monoclinic Zr8Co2C [No. 12] by DFT (r2SCAN) => absorption of a small sphere in water (400 to 700 nm) 14 μm²/μm³, absorption of a small sphere in water (700 to 1350 nm) 4.8 μm²/μm³